First-principles data

Calculations on ordered AlSe₀.₅S₀.₅ (space group No. 187) (in the unit cell of Ga₂SeS) with GW (G0W0@PBEsol) yield a calculated band gap of 1.9 eV. With GGA-PBEsol, we obtain for GaBi₃Br₃ (space group No. 221) a density of states within about 0.2 eV of the Fermi level of 0.437 states/eV per atom. Calculations on ordered HfS₁.₅Se₀.₅ (space group No. 156) with rVV10 yield a formation energy of -1.6 eV/atom. Calculations on InGa2AlSb4 (space group Cm) with GGA-PBEsol yield a volume of 30 Å³/atom. With GGA-PBE, we obtain for Al₆NiRh₂Ru₃ (space group No. 71) a density of states within about 0.4 eV of the Fermi level of 0.246 states/eV per atom. With GGA-PBE, we obtain for PbCsI₃ (space group No. 221) (in the unit cell of RbPbI₃) a calculated band gap of 1.2 eV. With PET-OMat-S+D3(BJ) (machine-learned potential), we obtain for ordered Ta₀.₅Nb₀.₅P (space group No. 5) a bulk modulus of 208 GPa. Calculations on Ti₂LiTe₄ (space group No. 227) with GGA-PBEsol (remark: doubtful) yield a density of states within about 0.4 eV of the Fermi level of 0.606 states/eV per atom and a spin polarisation near the Fermi level of 47.11 %. With GGA-PBEsol, we obtain for an ultrathin sheet of SnWSe₄ a work function of 5.1 eV. With PET-MAD-S 1.6 (machine-learned potential), we obtain for KGeI3 (space group Pm-3m) a shear modulus (Hill average) of 10.98 GPa, a Young's modulus (Hill average) of 27.54 GPa, an elastic constant C11 of 45.06 GPa, an elastic constant C12 of 5.42 GPa, an elastic constant C44 of 7.24 GPa and a Poisson's ratio (Hill average) of 0.254. With DFT-LDA, we obtain for ordered MoSe₀.₅S₁.₅ (space group No. 156) ((0001) in-plane biaxial strain of +0.8%) an electron effective mass of 0.63 m_e. With GGA-PBEsol, we obtain for ordered MgS₀.₅Se₀.₅ (space group No. 123) (+1.5% uniaxial deformation along [110]) a mean transverse strain of -0.308 %.